Simulation summary

Within SevenNet-l3i5 (machine-learned potential), VTaS5 in I4mm (under an applied pressure of 1 GPa) is found to have a cell volume per atom of 31.2 Å³/atom.

PdCo in R-3m (uniaxial [0001] strain of -1%) was studied in PET-OMat-S (machine-learned potential), where its cell volume per atom equals 13.3 Å³/atom.

Si2GeSn in P-4m2 ((001) in-plane biaxial strain of +1.5%) was studied in LDA, where its elastic strain energy equals 3.938 meV per atom and its average of the two in-plane principal stresses (tension taken as positive) equals 1.750 GPa.

HfSi5N8 in I-4 was studied in PET-MAD-S 1.6 (machine-learned potential), where its C44 equals 138.5 GPa.

kesterite SnZnCu2Se4 (uniaxial [110] strain of -1%) was studied in PET-OMAD-S (machine-learned potential), where its elastic strain energy equals 0.502 meV per atom and its uniaxial stress σ (positive in tension) equals -0.693 GPa.

Within r²SCAN, Ta2O5 in Cmmm is found to have an a of 3.845 Å, a lattice parameter b of 13.06 Å, a c-axis length of 3.865 Å, a theoretical density of 7.564 g/cm3, an avg. NN distance rNN of 1.936 Å and a d_min(O–first shell) of 1.903 Å. When Ta2O5 (α, tetragonal) is measured, the density is 8.53 g/cm³ (X-ray).

Within r²SCAN, Sn4Ni3Ru in R3 is found to have an electronic density of states near the Fermi level (within about 0.2 eV) of 0.459 states/eV per atom.

Ti2SiGe in Pmmm was studied in GGA-PBEsol, where its formation energy per atom equals -0.57 eV atom⁻¹.